Calculated properties

We ran revPBE on ordered InAs0.6Sb0.4 (Imm2, no. 44) (remark: doubtful: it includes the strain energy of another functional's geometry) and found that its ΔHf is -0.20 eV atom⁻¹. When B4PN3 (P-43m) is calculated with DFT (PBEsol), the K0 is 283 GPa. We ran DFT-LDA on a tungsten-on-tantalum substitution in TaTi3Si4 (Pmmm, no. 47) (1-in-4 replacement) and found that its average DOS within approximately ±0.4 eV of the Fermi level is 0.623 states/eV per atom. When rock-salt lithium hydride is calculated with DFT (PBEsol), the calculated electronic band gap is 2.72 eV. When the In2AlP2As(010) surface (Cm, no. 8) (6.2 Å thick layer) is calculated with PBE+D3, the electron affinity χ is 4.53 eV. We ran DFT (PBE) on ordered Na1.75Li0.25O (P-43m, no. 215) and found that its conduction-band effective mass is 0.34 m_0. We ran optB88-vdW on S (Pm-3m) and found that its average DOS within approximately ±0.4 eV of the Fermi level is 0.519 states/eV per atom. When zinc-blende aluminum arsenide is calculated with HSE06@PBE, the calculated minimum vertical band gap is 2.522 eV. In the lab, AlAs (F-43m) shows a smallest direct gap of 3.0 eV (approximate).